DFT results

| Crystal | Method | Nearest surface Si distance from adsorbate Ir [Å] | Nearest-neighbor distance from adsorbate Ir to surface Ir [Å] |
|---|---|---|---|
| Ir adatom on Si-terminated IrSi(011) (b < a < c setting) | rev-vdW-DF2 | 2.25 | 2.57 |